Computed values

We ran scalar-relativistic MP2 on the isolated neutral Al–Cs diatomic system (CM-frame energies, classical scattering off the repulsive wall of the lowest electronic state found) (remark: not checked against measurements) and found that its momentum-transfer cross section at 100 eV is 4.60 Å² and its momentum-transfer cross section at 300 eV is 2.54 Å². When an isolated pair of neutral Fe and Bi atoms (lowest electronic state found, classical scattering by the repulsive part of the potential, by centre-of-mass energy) is calculated with scalar-relativistic CCSD(T) (remark: not checked against measurements; less sure, as one determinant describes the pair poorly), the momentum-transfer cross section at 100 eV is 4.88 Å² and the momentum-transfer cross section at 300 eV is 3.08 Å². When an isolated pair of neutral K and Sr atoms (lowest electronic state found, classical scattering by the repulsive part of the potential, by centre-of-mass energy) is calculated with scalar-relativistic ωB97M-V (remark: not checked against measurements), the momentum-transfer cross section at 100 eV is 4.57 Å², the momentum-transfer cross section at 300 eV is 2.59 Å², the momentum-transfer cross section at 1000 eV is 1.24 Å² and the momentum-transfer cross section at 3000 eV is 0.592 Å². We ran scalar-relativistic CCSD(T) on the isolated neutral N–Te diatomic system (CM-frame energies, classical scattering off the repulsive wall of the lowest electronic state found) (remark: not checked against measurements) and found that its momentum-transfer cross section at 100 eV is 3.12 Å², its momentum-transfer cross section at 300 eV is 1.79 Å², its momentum-transfer cross section at 1000 eV is 0.859 Å² and its momentum-transfer cross section at 3000 eV is 0.380 Å². When a system of two uncharged O atoms in free space (CM-frame energies, classical scattering off the repulsive wall of the lowest electronic state found) is calculated with scalar-relativistic r2SCAN (remark: not checked against measurements; the basis may hold a barely bound electron too tightly), the momentum-transfer cross section at 100 eV is 1.21 Å², the momentum-transfer cross section at 300 eV is 0.696 Å², the momentum-transfer cross section at 1000 eV is 0.295 Å² and the momentum-transfer cross section at 3000 eV is 0.101 Å². When the isolated neutral He–Sb diatomic system (CM-frame energies, classical scattering off the repulsive wall of the lowest electronic state found) is calculated with scalar-relativistic ωB97M-V (remark: not checked against measurements), the momentum-transfer cross section at 100 eV is 1.82 Å², the momentum-transfer cross section at 300 eV is 0.900 Å², the momentum-transfer cross section at 1000 eV is 0.363 Å² and the momentum-transfer cross section at 3000 eV is 0.135 Å². When the isolated neutral N–Rh diatomic system (CM-frame energies, classical scattering off the repulsive wall of the lowest electronic state found) is calculated with scalar-relativistic CCSD(T) (remark: not checked against measurements), the momentum-transfer cross section at 100 eV is 2.36 Å², the momentum-transfer cross section at 300 eV is 1.49 Å², the momentum-transfer cross section at 1000 eV is 0.762 Å² and the momentum-transfer cross section at 3000 eV is 0.341 Å². When the isolated neutral Mg–As diatomic system (CM-frame energies, classical scattering off the repulsive wall of the lowest electronic state found) is calculated with scalar-relativistic r2SCAN (remark: not checked against measurements), the momentum-transfer cross section at 100 eV is 3.07 Å², the momentum-transfer cross section at 300 eV is 1.78 Å², the momentum-transfer cross section at 1000 eV is 0.884 Å² and the momentum-transfer cross section at 3000 eV is 0.404 Å².